Simulation summary

r2SCANh predicts that LiCa2BiTi4O12 (space group P42mc) has a theoretical min. direct gap of 2.80 eV, a theoretical energy gap including spin-orbit interaction of 2.77 eV, a crystal density of 5.08 g/cm³ and a decomposition energy (negative if stable) of 41 meV/atom.

vdW-DF3-opt2 gives Na4Li2GeSbS2 (space group P1) a formation energy from the elements of -0.77 eV atom⁻¹.

r2SCAN+D4 predicts that Ti2NTe2 (space group I4/mmm) has a formation energy from the elements of -1.12 eV atom⁻¹.

r2SCAN+rVV10 predicts that Sr3Ca3SnGeS8 (space group R3m) has a magnetic moment of 0.00 μB/atom.

r2SCAN meta-GGA gives CaB6 (space group Pm-3m) a magnetic moment of 0.00 μB/atom.

r2SCAN meta-GGA gives Li2PdH4 (space group Cmce) a crystal density of 3.38 g/cm³, an E_coh per atom of 2.70 eV atom⁻¹ and a DOS(EF) of 0.092 per eV per atom.

r2SCAN meta-GGA predicts that Li2Ba3Zr(PO4)4 (space group P-3) has an atomic volume of 14.4 Å^3/atom.

GGA-PBEsol gives Co3IrGa4 (space group Im-3m) a crystal density of 11.04 g/cm³, a decomposition energy (negative if stable) of 42 meV/atom and a DOS(EF) of 0.45 per eV per atom.